Simulation summary

- m-zirconium dioxide, (Al_Zr–H_i) defect complex, charge +1, spin 1/2, about C1 symmetry, nucleus: Zr with 7 O at 2.02 to 2.33 Å, 2.14 Å from the atom with the most spin: r²SCAN on HSE06 geometries (remark: a lower, rearranged state exists; the isotropic part is numerically unsure by about 3 MHz; the isotropic part lacks core polarization; in a test radical the isotropic part was over 25% off the all-electron value) isotropic hyperfine parameter a for zirconium-91 11.7 MHz